{"compound": "Cs2CdSbH", "space_group": "P21/m, monoclinic", "method": "GGA-PBEsol", "mean nearest-neighbour (NN) separation for cadmium [angstrom]": 1.851}
{"compound": "Ba4ZnCd3O4S4", "space_group": "Cm", "method": "GGA-PBEsol", "mean nearest-neighbour (NN) separation for cadmium [angstrom]": 2.124, "mean nearest-neighbour (NN) separation for zinc [angstrom]": 1.885}